We ran transition-state theory on rev-vdW-DF2//r2SCAN+rVV10 (no better than guessing on published processes) on the initial uptake of tricarbonyl(trimethylenemethane)ruthenium after the inhibitor 1-hexyne (100 Pa; a full layer wherever it stays) on bare Ru(0001) versus methylated amorphous SiO2 (a model of SiOCH), with 2.8 Si-CH3 and 1.4 OH per nm² (precursor at 10 Pa) (remark: this method missed its lab check on sticking probabilities; first steps on ideal surfaces, not a film's selectivity; one patch of a glass that a learned potential made; the slab may have a lower form; this approach missed its lab check on selectivity; uptake on Ru(0001) may be too low; uptake on SiOCH may be too low) and found that its log10 of the uptake rate on Ru(0001) over that on SiOCH (150 °C) is -87.9.